{"formula": "MgSiP₂ (magnesium silicon diphosphide)", "sg": "R3̄m", "case": "(101̄0) facet, film thickness 5.1 Å", "xc": "PBE", "remark": "doubtful", "D(E) averaged from about 0.2 eV below to about 0.2 eV above EF [states/eV per atom]": 0.257}